Calculated properties

DFT-r2SCAN run on Hf2GeSeS4 (P2_1/m, No. 11) finished: cell volume per atom = 24 Å³/atom
DFT-r2SCAN run on Al7CdZr2Ba2 (P-3m1, No. 164) finished: cell volume per atom = 27 Å³/atom
DFT-r2SCAN run on Hf4N3 (R3m, No. 160) finished: cell volume per atom = 13 Å³/atom
DFT-r2SCAN run on Na5Y4Si4O17 (I-4) finished: cell volume per atom = 12 Å³/atom
DFT-r2SCAN run on Ba2B3C15 (P63/mmc) finished: cell volume per atom = 13 Å³/atom
DFT-r2SCAN run on AgYS2 (Pnma, No. 62) finished: cell volume per atom = 23 Å³/atom
DFT-r2SCAN run on cobalt pernitride (Pnnm, No. 58) finished: cell volume per atom = 8 Å³/atom
DFT-r2SCAN run on Cr7FeN16 (P-6m2, No. 187) finished: cell volume per atom = 8 Å³/atom